Relaxed structures from a DFT study of interstitial Na at the threading mixed (a+c) dislocation in AlN (P63mc)

They can include metastable forms and reference structures, such as a clean host or a free molecule. Learned potentials proposed many of the starting structures, and made any amorphous part.

The defect in the dipole's cell (Al336N336Na, net moment 1 μB), relaxed in r2SCAN:
673
Lattice="18.421 -18.8895 1.8583 18.7425 18.8895 -2.6399 0 0 9.9566" pbc="T T T"
N 21.308 8.984 -1.516
N 22.899 11.654 -1.527
Al 27.474 7.234 -1.403
N 19.838 11.701 -1.395
N 16.702 11.768 -1.431
Al 25.93 9.853 -1.261
Al 13.47 9.973 -1.186
N 18.551 14.423 -1.172
N 21.6 14.375 -1.243
N 15.442 14.551 -1.183
Al 24.424 7.205 -1.076
Al 26.056 4.575 -1.045
Al 15.096 7.224 -1.012
Al 22.87 9.87 -0.987
Al 24.466 12.52 -1.002
Al 18.246 7.226 -0.885
Al 21.357 7.203 -0.907
Al 16.64 9.938 -0.931
Al 19.781 9.898 -0.875
Al 15.141 12.7 -0.872
N 20.433 17.107 -0.92
N 17.365 17.18 -0.861
Al 27.88 2.03 -0.776
Al 16.821 4.529 -0.807
Al 19.944 4.526 -0.776
Al 23.024 4.518 -0.847
Al 21.416 12.57 -0.792
Al 24.831 1.845 -0.689
Al 18.314 12.606 -0.743
Al 34.539 1.036 -0.569
Al 31.42 1.235 -0.611
Al 18.663 1.829 -0.591
Al 21.749 1.823 -0.618
Al 29.512 -0.434 -0.52
Al 20.134 15.292 -0.516
Al 17.085 15.351 -0.476
Al 26.614 -0.82 -0.431
N 31.868 4.68 -0.283
Al 18.961 18.028 -0.2
Na 30.73 -2.707 -0.095
Al 9.447 0.456 -0.068
Al 33.41 3.715 -0.059
Al 28.313 -3.573 -0.048
N 7.092 4.405 -0.017
Al 6.567 0.781 0.069
Al 3.518 0.873 0.094
Al 13.168 -3.68 0.234
N 28.968 4.641 0.335
N 8.817 7.074 0.276
Al 30.22 -6.18 0.383
Al 5.431 3.536 0.397
N 10.368 9.865 0.395
N 10.373 4.264 0.468
N 27.426 7.247 0.477
N 8.725 -4.671 0.643
Al 8.621 3.431 0.6
N 11.957 7.113 0.627
N 25.891 9.878 0.624
Al 11.757 -6.374 0.713
Al 30.542 3.894 0.745
Al 7.18 6.194 0.688
N 13.509 9.964 0.733
N 7.172 -7.28 0.803
N 26.047 4.549 0.836
N 24.406 7.206 0.811
Al 29.004 6.4 0.895
N 15.115 7.209 0.902
N 22.847 9.886 0.905
N 24.416 12.56 0.885
Al 10.246 -9.023 0.984
Al 10.275 -3.872 1.007
N 32.73 -1.522 1.041
N 13.671 4.418 0.95
N 23.036 4.505 1.046
Al 10.356 6.12 1.021
N 18.259 7.219 1.019
N 21.358 7.201 0.988
Al 27.463 9.003 1.048
N 16.657 9.942 0.977
N 19.777 9.907 1.024
N 15.168 12.722 1.04
N 27.947 1.936 1.114
N 16.843 4.507 1.101
N 19.963 4.512 1.125
N 21.383 12.598 1.105
Al 8.742 -6.418 1.213
N 5.842 -4.58 1.187
N 24.863 1.817 1.211
Al 11.924 8.975 1.152
N 18.302 12.629 1.16
N 34.533 1.079 1.329
N 31.439 1.38 1.28
N 12.497 1.617 1.321
N 15.596 1.771 1.303
N 18.687 1.81 1.311
N 21.775 1.805 1.283
Al 25.973 6.338 1.312
Al 13.506 11.813 1.314
N 29.591 -0.573 1.353
Al 27.614 3.731 1.394
Al 13.548 6.267 1.401
Al 24.403 8.98 1.38
N 20.088 15.333 1.379
N 17.054 15.383 1.424
N 7.808 -1.971 1.51
N 20.493 -0.901 1.511
N 23.571 -0.898 1.485
N 26.643 -0.846 1.463
Al 12.153 3.446 1.528
Al 22.918 6.303 1.546
Al 15.06 9.042 1.451
Al 32.617 -3.296 1.628
N 4.755 -1.835 1.633
N 11.317 -1.331 1.631
N 14.339 -0.989 1.628
N 17.417 -0.911 1.555
Al 24.604 3.626 1.635
Al 16.7 6.328 1.591
Al 19.826 6.318 1.634
Al 18.211 9.023 1.592
Al 21.327 8.989 1.566
Al 22.917 11.648 1.562
Al 16.691 11.739 1.631
N 22.323 -14.391 1.72
N 19.212 -14.331 1.749
Al 7.4 -3.751 1.744
N 19.204 -3.608 1.734
N 22.28 -3.613 1.698
N 25.378 -3.592 1.736
Al 34.346 -0.74 1.731
Al 15.311 3.592 1.707
Al 21.535 3.614 1.744
Al 19.838 11.684 1.684
N 18.917 18.071 1.695
N 28.517 -3.498 1.847
Al 31.352 -0.492 1.843
N 9.417 0.487 1.793
Al 18.436 3.623 1.766
N 33.381 3.796 1.811
Al 21.592 14.354 1.844
N 16.149 -14.266 1.913
N 20.919 -11.689 1.872
N 24.063 -11.749 1.917
N 22.521 -9.028 1.911
N 20.903 -6.317 1.851
N 24.015 -6.328 1.866
N 16.15 -3.629 1.854
Al 23.355 0.919 1.917
Al 26.466 0.985 1.859
Al 29.593 1.392 1.944
Al 18.542 14.394 1.906
Al 15.443 14.489 1.927
Al 18.873 -17.961 1.999
N 17.823 -11.644 1.981
N 25.66 -9.052 2.012
N 19.408 -8.993 1.95
N 17.817 -6.306 1.95
N 27.151 -6.289 1.997
Al 4.427 -3.643 2.012
N 6.574 0.82 1.958
Al 14.12 0.842 2.002
N 3.532 0.901 1.991
Al 17.183 0.906 1.979
Al 20.263 0.913 1.958
N 16.325 -8.979 2.131
N 13.141 -3.757 2.099
Al 28.264 -1.652 2.136
Al 33.051 2.016 2.087
Al 20.736 -15.291 2.237
N 14.761 -6.341 2.182
Al 18.99 -1.797 2.191
Al 22.065 -1.797 2.155
Al 25.155 -1.765 2.151
Al 11.176 0.526 2.175
Al 17.355 17.146 2.208
Al 20.415 17.081 2.157
Al 17.671 -15.237 2.33
N 14.757 -11.607 2.259
N 30.325 -6.212 2.309
Al 15.93 -1.819 2.274
Al 9.492 -1.482 2.34
Al 6.365 -1.015 2.298
N 5.451 3.57 2.304
Al 22.461 -12.621 2.424
Al 17.711 -4.504 2.441
Al 20.765 -4.508 2.352
Al 23.855 -4.507 2.353
Al 12.893 -1.967 2.394
Al 3.28 -0.919 2.374
Al 19.365 -12.576 2.462
Al 20.96 -9.906 2.502
Al 24.075 -9.944 2.53
N 13.254 -8.975 2.453
Al 19.376 -7.201 2.511
Al 22.466 -7.22 2.463
Al 25.593 -7.22 2.538
Al 26.989 -4.45 2.456
N 8.639 3.44 2.492
N 30.405 3.705 2.513
Al 17.883 -9.878 2.62
N 11.706 -6.344 2.591
Al 14.703 -4.551 2.65
N 7.203 6.211 2.596
Al 16.308 -12.531 2.659
N 11.714 -11.601 2.677
Al 27.213 -9.977 2.708
Al 16.325 -7.203 2.689
Al 8.202 1.598 2.656
Al 5.126 1.744 2.675
Al 2.053 1.81 2.696
Al 28.737 -7.173 2.759
Al 30.202 -4.367 2.779
N 10.146 -3.66 2.777
Al 31.951 4.609 2.83
N 28.947 6.357 2.775
Al 14.827 -9.854 2.886
N 10.195 -9 2.864
N 10.409 6.119 2.943
N 27.416 8.975 2.931
Al 13.285 -7.21 3.013
Al 7.094 4.368 3.047
Al 13.287 -12.478 3.053
N 8.686 -6.364 3.091
Al 11.701 -4.556 3.107
N 11.962 8.956 3.069
N 25.921 6.303 3.199
N 13.542 11.811 3.228
Al 11.777 -9.857 3.273
N 27.517 3.654 3.259
N 13.578 6.249 3.311
Al 8.786 7.065 3.337
N 24.367 8.962 3.269
N 32.527 -3.254 3.41
N 12.136 3.453 3.421
N 22.88 6.279 3.44
N 15.084 9.037 3.363
Al 10.258 -7.252 3.458
N 24.542 3.585 3.527
Al 10.408 4.293 3.549
Al 29.075 4.614 3.453
N 16.699 6.313 3.497
N 19.805 6.301 3.535
N 18.213 9.024 3.496
N 21.309 8.983 3.462
Al 10.337 9.865 3.451
N 22.901 11.653 3.451
N 16.711 11.763 3.545
N 7.297 -3.663 3.609
N 34.32 -0.693 3.616
N 15.291 3.569 3.613
N 21.49 3.583 3.643
Al 27.475 7.231 3.576
N 19.841 11.7 3.583
N 31.342 -0.528 3.708
N 18.405 3.597 3.67
Al 11.937 7.127 3.686
Al 25.931 9.852 3.718
N 21.603 14.374 3.736
Al 8.846 -4.629 3.762
N 23.308 0.881 3.818
N 26.419 0.941 3.763
N 29.538 1.295 3.828
Al 13.478 9.967 3.794
N 18.557 14.421 3.808
N 15.465 14.522 3.828
N 18.88 -17.932 3.899
Al 7.221 -7.263 3.901
N 4.359 -3.595 3.901
N 14.094 0.805 3.897
N 17.148 0.871 3.878
N 20.221 0.879 3.859
Al 26.058 4.569 3.933
Al 24.426 7.204 3.902
N 28.236 -1.699 4.04
N 11.156 0.554 4.05
N 33.032 2.061 3.969
Al 13.645 4.462 4.011
Al 15.097 7.221 3.967
Al 16.645 9.934 4.047
Al 22.872 9.87 3.991
Al 24.467 12.519 3.976
N 20.748 -15.265 4.138
N 18.949 -1.831 4.089
N 22.028 -1.829 4.055
N 25.124 -1.798 4.052
Al 23.025 4.517 4.131
Al 18.247 7.224 4.094
Al 21.358 7.203 4.071
Al 19.783 9.897 4.104
Al 15.148 12.672 4.116
N 20.437 17.105 4.058
N 17.37 17.177 4.116
N 17.67 -15.206 4.222
N 20.731 -4.532 4.249
N 15.889 -1.86 4.169
Al 32.738 -1.578 4.151
N 9.435 -1.378 4.24
N 6.308 -0.959 4.199
Al 27.887 2.006 4.21
Al 16.821 4.528 4.171
Al 19.944 4.525 4.202
Al 18.317 12.604 4.235
Al 21.418 12.569 4.186
N 22.468 -12.6 4.325
Al 5.858 -4.602 4.286
N 17.666 -4.535 4.333
N 23.829 -4.532 4.254
N 12.874 -2.023 4.272
N 3.226 -0.87 4.272
Al 24.833 1.843 4.289
N 19.359 -12.557 4.357
N 20.95 -9.9 4.4
N 24.079 -9.942 4.435
N 19.347 -7.212 4.405
N 22.451 -7.23 4.366
N 25.592 -7.236 4.45
N 26.953 -4.476 4.357
Al 34.53 1.032 4.401
Al 31.413 1.237 4.374
Al 12.498 1.685 4.392
Al 15.579 1.803 4.378
Al 18.664 1.828 4.387
Al 21.75 1.822 4.36
N 16.288 -12.507 4.544
N 17.857 -9.872 4.511
N 14.639 -4.589 4.532
Al 26.634 -0.819 4.547
Al 29.593 -0.542 4.472
N 8.151 1.663 4.546
Al 20.137 15.291 4.463
Al 17.099 15.351 4.516
Al 17.403 -17.011 4.627
N 27.231 -9.993 4.621
N 16.279 -7.218 4.577
N 30.046 -4.448 4.628
Al 7.756 -2.045 4.61
Al 17.402 -0.887 4.633
Al 20.474 -0.884 4.589
Al 23.552 -0.878 4.564
N 5.085 1.791 4.572
N 2.009 1.852 4.593
N 28.744 -7.22 4.668
Al 4.727 -1.866 4.711
Al 11.29 -1.209 4.728
Al 14.327 -0.946 4.705
N 31.866 4.684 4.694
Al 19.248 -14.363 4.832
Al 22.344 -14.418 4.796
N 14.784 -9.862 4.771
Al 19.192 -3.592 4.814
Al 22.261 -3.598 4.772
Al 25.351 -3.573 4.797
Al 18.967 18.028 4.776
N 13.238 -12.501 4.93
N 13.225 -7.239 4.896
Al 20.896 -6.306 4.929
Al 23.999 -6.317 4.939
Al 16.151 -3.603 4.941
Al 28.499 -3.508 4.912
Al 9.447 0.456 4.91
Al 33.409 3.718 4.92
Al 16.209 -14.3 5.006
Al 24.057 -11.759 4.986
Al 20.933 -11.7 4.951
Al 19.419 -8.99 5.032
Al 22.516 -9.025 4.986
Al 17.823 -6.294 5.034
N 11.614 -4.637 4.974
Al 6.567 0.781 5.047
N 7.09 4.403 4.96
Al 17.858 -11.656 5.068
Al 25.64 -9.05 5.078
Al 27.132 -6.281 5.064
Al 3.517 0.873 5.071
N 11.729 -9.882 5.154
Al 16.353 -8.977 5.221
Al 13.169 -3.68 5.212
N 10.199 -7.285 5.336
Al 14.783 -6.321 5.277
Al 30.27 -6.18 5.321
N 28.962 4.645 5.313
N 8.814 7.068 5.252
Al 14.811 -11.628 5.352
Al 5.43 3.535 5.375
N 10.372 4.263 5.445
N 10.362 9.847 5.363
Al 13.297 -8.986 5.548
N 27.425 7.249 5.455
N 8.725 -4.672 5.621
Al 8.621 3.43 5.577
N 11.956 7.11 5.604
N 25.89 9.879 5.602
Al 11.758 -6.374 5.691
Al 30.539 3.907 5.725
Al 7.178 6.191 5.666
N 13.503 9.961 5.715
Al 11.773 -11.627 5.776
N 7.173 -7.282 5.781
N 26.043 4.551 5.814
N 24.405 7.207 5.789
N 13.67 4.417 5.928
Al 29.002 6.404 5.874
N 15.115 7.209 5.881
N 22.846 9.887 5.883
N 24.414 12.56 5.864
Al 10.246 -9.024 5.962
Al 10.275 -3.872 5.985
N 32.74 -1.468 6.042
N 23.034 4.506 6.024
Al 10.354 6.117 5.998
N 18.258 7.22 5.998
N 21.357 7.202 5.967
Al 27.462 9.005 6.027
N 16.655 9.944 5.955
N 19.775 9.909 6.003
N 15.147 12.708 6.024
N 27.935 1.94 6.096
N 16.843 4.508 6.079
N 19.962 4.513 6.103
Al 11.921 8.967 6.132
N 18.293 12.631 6.139
N 21.38 12.599 6.083
Al 8.743 -6.418 6.191
N 5.843 -4.581 6.165
N 24.859 1.817 6.19
N 34.539 1.092 6.302
N 31.436 1.365 6.27
N 12.496 1.616 6.3
N 15.596 1.772 6.282
N 18.686 1.81 6.289
N 21.773 1.806 6.261
Al 25.971 6.34 6.29
Al 13.485 11.809 6.3
Al 32.633 -3.241 6.448
N 26.637 -0.85 6.446
N 29.573 -0.572 6.358
Al 27.61 3.734 6.369
Al 13.547 6.266 6.379
Al 15.058 9.043 6.429
Al 24.402 8.981 6.359
N 20.074 15.332 6.359
N 17.019 15.389 6.408
N 17.364 -16.967 6.521
N 7.809 -1.972 6.488
N 17.416 -0.91 6.533
N 20.491 -0.9 6.488
N 23.566 -0.897 6.462
Al 12.152 3.446 6.507
Al 22.917 6.304 6.524
Al 21.326 8.99 6.544
Al 22.914 11.649 6.541
N 4.756 -1.836 6.611
N 11.317 -1.332 6.609
N 14.339 -0.989 6.607
Al 24.602 3.627 6.613
Al 16.7 6.328 6.57
Al 19.826 6.318 6.612
Al 18.209 9.025 6.571
Al 16.683 11.742 6.615
N 22.322 -14.391 6.698
N 19.211 -14.331 6.727
Al 7.401 -3.752 6.723
N 19.202 -3.608 6.711
N 22.274 -3.612 6.673
N 25.357 -3.592 6.699
Al 34.367 -0.719 6.691
Al 15.31 3.592 6.685
Al 18.436 3.623 6.745
Al 21.534 3.615 6.722
Al 19.833 11.687 6.662
N 18.921 18.072 6.671
N 20.919 -11.689 6.85
N 20.902 -6.317 6.829
N 24.013 -6.329 6.846
N 16.149 -3.629 6.832
N 28.472 -3.514 6.827
Al 31.331 -0.507 6.832
N 9.417 0.486 6.772
Al 26.461 0.983 6.836
N 33.38 3.797 6.79
Al 21.584 14.355 6.822
N 16.149 -14.264 6.892
N 24.061 -11.751 6.894
N 19.408 -8.993 6.928
N 22.52 -9.029 6.889
N 17.817 -6.306 6.928
N 6.574 0.819 6.936
Al 20.262 0.913 6.936
Al 23.352 0.919 6.895
Al 29.58 1.378 6.893
Al 18.52 14.396 6.887
Al 15.368 14.499 6.863
Al 18.869 -17.962 6.976
N 17.823 -11.644 6.96
N 25.658 -9.056 6.988
N 27.148 -6.297 6.981
Al 4.428 -3.644 6.99
Al 14.12 0.842 6.98
N 3.533 0.9 6.969
Al 17.182 0.906 6.957
N 16.325 -8.979 7.109
N 13.141 -3.757 7.078
Al 22.061 -1.797 7.131
Al 25.144 -1.766 7.122
Al 28.25 -1.656 7.117
Al 33.05 2.015 7.059
Al 20.417 17.081 7.137
Al 20.735 -15.291 7.215
N 14.757 -11.606 7.236
N 14.761 -6.341 7.16
N 30.311 -6.265 7.23
Al 18.988 -1.797 7.169
Al 11.176 0.526 7.154
Al 17.369 17.146 7.192
Al 17.67 -15.238 7.307
Al 20.76 -4.508 7.329
Al 23.838 -4.508 7.327
Al 15.929 -1.819 7.252
Al 9.492 -1.483 7.318
Al 6.366 -1.016 7.276
N 5.451 3.569 7.282
Al 19.364 -12.576 7.44
Al 22.459 -12.622 7.402
N 13.253 -8.974 7.432
Al 22.463 -7.222 7.442
Al 17.709 -4.504 7.419
Al 26.917 -4.458 7.41
Al 12.893 -1.967 7.372
Al 3.282 -0.919 7.352
Al 20.959 -9.907 7.48
Al 24.073 -9.947 7.508
Al 19.375 -7.202 7.489
Al 25.585 -7.229 7.518
N 8.639 3.439 7.47
N 30.409 3.72 7.489
Al 16.308 -12.53 7.637
Al 17.882 -9.878 7.598
N 11.706 -6.344 7.569
Al 14.703 -4.551 7.628
Al 8.202 1.597 7.634
N 7.201 6.207 7.574
N 11.713 -11.599 7.655
Al 27.208 -9.987 7.685
Al 16.325 -7.202 7.667
Al 28.721 -7.215 7.74
Al 29.855 -4.534 7.689
Al 5.126 1.743 7.653
Al 2.054 1.809 7.674
N 10.195 -8.999 7.842
N 10.145 -3.659 7.755
Al 31.953 4.615 7.808
N 28.946 6.363 7.754
Al 14.826 -9.853 7.864
N 10.408 6.116 7.921
N 27.415 8.977 7.91
Al 13.287 -12.475 8.031
Al 13.284 -7.21 7.991
Al 7.093 4.366 8.025
N 11.958 8.951 8.049
N 8.685 -6.363 8.069
Al 11.7 -4.556 8.085
N 32.414 -3.265 8.238
N 27.515 3.667 8.235
N 25.919 6.307 8.177
N 24.366 8.964 8.247
N 13.506 11.827 8.213
Al 11.777 -9.855 8.252
N 13.578 6.248 8.289
Al 8.784 7.06 8.316
N 15.079 9.042 8.34
Al 10.257 -7.252 8.436
N 12.136 3.452 8.399
Al 29.078 4.62 8.429
N 22.879 6.28 8.419
Al 10.329 9.849 8.44
N 24.542 3.587 8.505
Al 10.408 4.291 8.528
N 16.698 6.315 8.475
N 19.803 6.302 8.513
N 18.209 9.026 8.475
N 7.295 -3.663 8.587
N 34.348 -0.683 8.577
N 15.291 3.569 8.591
N 18.404 3.597 8.649
N 21.489 3.584 8.621
Al 8.844 -4.628 8.741
N 31.32 -0.559 8.717
N 26.421 0.943 8.742
Al 11.937 7.124 8.666
N 20.22 0.88 8.837
N 23.307 0.883 8.797
N 29.539 1.335 8.785
N 18.881 -17.932 8.877
Al 7.219 -7.262 8.88
N 4.354 -3.595 8.88
N 14.094 0.805 8.875
N 17.148 0.871 8.856
N 33.038 2.051 8.942
N 22.021 -1.828 9.032
N 25.11 -1.801 9.027
N 28.232 -1.704 9.025
N 11.156 0.554 9.028
Al 13.646 4.462 8.99
N 20.748 -15.265 9.116
N 15.887 -1.86 9.147
N 18.946 -1.831 9.067
Al 32.805 -1.561 9.077
N 17.671 -15.204 9.2
N 20.719 -4.534 9.227
N 23.793 -4.535 9.23
N 12.874 -2.023 9.25
N 9.435 -1.378 9.218
N 6.307 -0.959 9.177
N 19.358 -12.557 9.335
N 22.467 -12.602 9.303
N 22.444 -7.235 9.344
Al 5.855 -4.601 9.265
N 17.661 -4.535 9.311
N 26.832 -4.506 9.313
N 3.226 -0.87 9.25
N 20.948 -9.902 9.379
N 24.075 -9.947 9.413
N 25.575 -7.252 9.426
N 19.344 -7.213 9.384
Al 12.498 1.685 9.37
Al 15.579 1.803 9.357
N 16.288 -12.507 9.522
N 17.857 -9.873 9.489
N 14.638 -4.589 9.511
N 29.76 -4.588 9.47
Al 23.543 -0.875 9.543
N 8.151 1.663 9.525
Al 17.407 -17.007 9.605
N 27.225 -10.004 9.599
N 16.278 -7.218 9.555
Al 7.755 -2.045 9.589
Al 17.4 -0.886 9.612
Al 20.47 -0.882 9.567
N 5.086 1.791 9.551
N 2.011 1.853 9.571
N 14.785 -9.861 9.749
N 28.721 -7.259 9.651
Al 4.727 -1.866 9.69
Al 11.29 -1.209 9.706
Al 14.327 -0.946 9.684
Al 19.249 -14.362 9.811
Al 22.344 -14.419 9.774
Al 19.186 -3.592 9.794
Al 22.242 -3.598 9.754
Al 25.291 -3.573 9.791
N 13.239 -12.496 9.908
Al 20.933 -11.701 9.929
N 13.225 -7.239 9.874
Al 20.892 -6.307 9.907
Al 23.99 -6.321 9.917
Al 16.148 -3.603 9.919
Al 16.209 -14.3 9.984
Al 24.055 -11.762 9.965
Al 17.859 -11.656 10.047
Al 19.419 -8.991 10.011
Al 22.514 -9.027 9.965
Al 17.822 -6.294 10.013
Al 27.11 -6.301 10.038
N 11.613 -4.636 9.952
N 11.729 -9.88 10.132
Al 25.636 -9.059 10.058
Al 16.353 -8.977 10.199
Al 14.812 -11.625 10.331
N 10.198 -7.284 10.314
Al 14.782 -6.32 10.256
Al 13.298 -8.985 10.527
Al 11.774 -11.624 10.754
N 17.368 -16.966 11.5
